First-principles data

Crystal	Symmetry	Case	Functional	Remark	Substitution energy E_sub [eV]
PbCdTe₂	R3̄m, rhombohedral	tellurium-site bromine (BrTe), 1 in 14	r²SCAN	doubtful: it includes the strain energy of another functional's geometry	-0.94